Simulation summary

r²SCAN+U gives orthorhombic TlVCl₃ (#62) a magnetic moment per atom of 0.00 μB/atom.
r²SCAN+U predicts that monoclinic Mn₇O₆Cl₂ (#3) has a site magnetic moment (max.) of 4.00 μB, a J_s of 0.25 T and an E(lowest non-FM order) − E(FM) of -148 meV per magnetic atom.
r²SCAN+rVV10 gives GdOI (P4/nmm) a mean atomic volume of 24.1 Å^3/atom.
r²SCAN+U predicts that triclinic NiFeO₃ (#2) has a magnetic moment per atom of 0.00 μB/atom.
r²SCAN+rVV10 predicts that Cu2TcOCl4 (C2/m) has a magnetic moment per atom of 0.00 μB/atom.
r2SCAN gives Heusler LiAg₂In (#225) a volumetric mass density of 7.90 g/cc, a ΔE vs. competing phases of -16 meV per atom, a crystal binding energy relative to isolated atoms of 2.64 eV per atom and a Fermi-level density of states of 0.27 per eV per atom.
r2SCAN gives tetragonal SrCoZnIn₄ (#123) a site magnetic moment (max.) of 1.15 μB, a J_s of 0.00 T, a magnitude of the spin polarization at the Fermi level of 0.0 % and an E(lowest non-FM order) − E(FM) of -19 meV per magnetic atom.
r2SCAN predicts that orthorhombic HF (#36) has a mean atomic volume of 8.7 Å^3/atom.
r2SCAN gives tetragonal Sc₂Rh₅CuB₂ (#127) a magnetic moment per atom of 0.00 μB/atom.
HSEsol gives rhombohedral Ba₂SrWO₆ (#148) a calculated band gap of 4.48 eV.
r²SCAN+U gives tetragonal Tl₂Mn₂OF₅ (#107) a formation energy of -2.35 eV per atom.
r²SCAN+D4 gives YSeCl7 (R3) a formation energy of -1.35 eV per atom.
r2SCAN gives rhombohedral V₅C₃H₂ (#166) a shear modulus G of 144 GPa and a Young's modulus E of 363 GPa.
PBE predicts that tetragonal NiB (#141) has a formation energy of -0.23 eV per atom. Measurements on NiB (orthorhombic, Cmcm) find a formation enthalpy of -46.4 kJ/mol (298 K).
an optimally tuned hybrid with spin-orbit coupling gives orthorhombic HfO₂ (#29) a calculated band gap of 6.68 eV. Measurements on HfO2 (phase not stated) find a band gap of 6.0 eV.
the learned potential PET-OMATPES, at its own relaxed structure and not DFT's predicts that monoclinic CuCo₂F₆ (#12) has a volume after relaxation with a machine learning potential of 11.16 Å^3/atom, a formation energy from a machine learning potential at its own optimized geometries of -2.080 eV per atom and a MLIP energy above competing phases (MLIP-relaxed structures) of 32 meV per atom.
r2SCAN gives tetragonal Pt₂Au₇In₃ (#123) a calculated band gap of 0.00 eV.
r2SCAN predicts that V2NiAl7 (I4/mmm) has a volumetric mass density of 4.16 g/cc, a ΔE vs. competing phases of 28 meV per atom, a crystal binding energy relative to isolated atoms of 4.30 eV per atom and a Fermi-level density of states of 0.25 per eV per atom.
r2SCAN predicts that cubic C₃N₄ (#220) (nonmagnetic calculation) has a volumetric mass density of 3.84 g/cc and a crystal binding energy relative to isolated atoms of 5.31 eV per atom. When C3N4 (cubic (c-C3N4), primitive) is measured, the density is 2.62 g/cm³ (X-ray density, recovered to ambient, X-ray diffraction).
HSE06 predicts that perovskite LaLuO₃ has a calculated direct band gap of 6.36 eV, a volumetric mass density of 8.19 g/cc and a ΔE vs. competing phases of 9 meV per atom. Experiment gives it an optical gap of 5.6 eV (perovskite).
r²SCAN+rVV10 gives monoclinic Pb₂P₂Se₆ (#14) a volumetric mass density of 6.06 g/cc and a crystal binding energy relative to isolated atoms of 3.37 eV per atom. In experiments on Pb2P2Se6 (P21/c), the density is 6.1 g/cm³ (monoclinic, X-ray).
r²SCAN+rVV10 predicts that Hg3Te2S (C2) has a formation energy of -0.16 eV per atom.
r²SCAN+rVV10 gives tetragonal K₄Li₂HgS₄ (#139) a magnetic moment per atom of 0.00 μB/atom.
r2SCAN predicts that TiBeSi2 (P4/nmm) has a formation energy of -0.41 eV per atom.